At the DFT (PBEsol) level, As5P3 (P1) (remark: doubtful: it includes the strain energy of another functional's geometry) shows a mixing energy relative to P and As in the Cmce structure of 38.58 meV atom⁻¹.